compound  symmetry  case  theory  remark  result
monoclinic IrSrO₄  C2/c  (001) surface, 7.6 Å thick  DFT (PBEsol)  -  density of states N(E) averaged over approximately E_F ± 0.2 eV 0.695 states/eV per atom
tetragonal WTa₂  I4/mmm  (001) surface, 14.6 Å thick  WC  -  density of states N(E) averaged over approximately E_F ± 0.2 eV 0.843 states/eV per atom
Ta2Si  Pnma  (100) surface, 13.4 Å film  HSE12s  -  density of states N(E) averaged over approximately E_F ± 0.2 eV 0.431 states/eV per atom
Ti3Ru2Pt  P4/mmm  (110) surface, 6.6 Å film  DFT (r2SCAN)  -  density of states N(E) averaged over approximately E_F ± 0.2 eV 0.590 states/eV per atom
tetragonal ZnMgSr₂  P4/mmm  (110) surface, 8.2 Å thick  DFT (LDA)  doubtful  density of states N(E) averaged over approximately E_F ± 0.2 eV 1.048 states/eV per atom
NdCuAl3  I4mm  (100) surface, 6.3 Å film  DFT (PBEsol)  -  density of states N(E) averaged over approximately E_F ± 0.2 eV 1.872 states/eV per atom; spin polarization near the Fermi level 67.67 %; largest local spin magnetic moment μ_spin 3.461 Bohr magnetons
tetragonal Zn₂AuMg  I4/mmm  -  DFT (LDA)  -  density of states N(E) averaged over approximately E_F ± 0.2 eV 0.218 states/eV per atom; average Fermi velocity 10.55 10⁵ m/s
tetragonal CuAuPd₄  P4/mmm  (101) surface, 10.7 Å thick  r2SCAN+SOC  -  density of states N(E) averaged over approximately E_F ± 0.2 eV 1.201 states/eV per atom
rhombohedral AlCu₂Ca  R3m  (112̄0) surface, 8.3 Å thick  HSE12s  -  density of states N(E) averaged over approximately E_F ± 0.2 eV 0.513 states/eV per atom
rock-salt YS  Fm-3m  (001) surface, 13.6 Å film  DFT (PBEsol)  -  density of states N(E) averaged over approximately E_F ± 0.2 eV 0.396 states/eV per atom
Y2Co2Zn  Immm  (100) surface, 8.1 Å film  DFT (r2SCAN)  -  density of states N(E) averaged over approximately E_F ± 0.2 eV 0.836 states/eV per atom
rhombohedral WNb₃C₄  R3̄m  (112̄0) surface, 4.7 Å thick  HSE12  -  density of states N(E) averaged over approximately E_F ± 0.2 eV 0.364 states/eV per atom
tetragonal VTi₂Ge₂  P4/mbm  (101) surface, 6.2 Å thick  DFT (PBEsol)  -  density of states N(E) averaged over approximately E_F ± 0.2 eV 1.034 states/eV per atom
tetragonal Ag₂Au₃  P4/m  -  DFT (PBEsol)  -  density of states N(E) averaged over approximately E_F ± 0.2 eV 0.254 states/eV per atom
tetragonal FeScC₂  P4/nmm  (100) surface, 8.3 Å thick  hybrid DFT (HSE06)  -  density of states N(E) averaged over approximately E_F ± 0.2 eV 0.164 states/eV per atom; spin polarization near the Fermi level -8.39 %; largest local spin magnetic moment μ_spin 3.053 Bohr magnetons
monoclinic Cu₂I₃  Cc  (010) surface, 18.4 Å thick  DFT (PBEsol)  -  density of states N(E) averaged over approximately E_F ± 0.2 eV 0.858 states/eV per atom
Mo₂Ti  -  (110) slab, thickness t ≈ 11 Å  hybrid DFT (HSE06)  -  density of states N(E) averaged over approximately E_F ± 0.2 eV 0.659 states/eV per atom
tetragonal SnCu₈  I4/mmm  (110) surface, 11.0 Å thick  DFT (r2SCAN)  -  density of states N(E) averaged over approximately E_F ± 0.2 eV 0.318 states/eV per atom
tetragonal RuLaAsO  P4/nmm  (100) surface, 6.1 Å thick  hybrid DFT (HSE06)  -  density of states N(E) averaged over approximately E_F ± 0.2 eV 0.214 states/eV per atom
CaAu4Ag2  I4/mmm  (101) surface, 12.8 Å film  DFT (r2SCAN)  -  density of states N(E) averaged over approximately E_F ± 0.2 eV 0.293 states/eV per atom
orthorhombic Ga₅Zr₃  Cmcm  (100) surface, 8.8 Å thick  hybrid DFT (HSE06)  -  density of states N(E) averaged over approximately E_F ± 0.2 eV 0.384 states/eV per atom
tetragonal Ga₃FeSc₄  P4/mmm  -  hybrid DFT (HSE06)  -  density of states N(E) averaged over approximately E_F ± 0.2 eV 0.242 states/eV per atom
orthorhombic PtIr₅Sc₆  Cmmm  (010) surface, 6.6 Å thick  HISS  -  density of states N(E) averaged over approximately E_F ± 0.2 eV 0.322 states/eV per atom
CoTi₂  -  (001) slab, thickness ≈ 10 Å, indexed as {100} in the underlying cubic cell, V substituted for the outermost Ti  DFT (r2SCAN)  -  density of states N(E) averaged over approximately E_F ± 0.2 eV 1.038 states/eV per atom; spin polarization near the Fermi level 52.30 %; largest local spin magnetic moment μ_spin 1.526 Bohr magnetons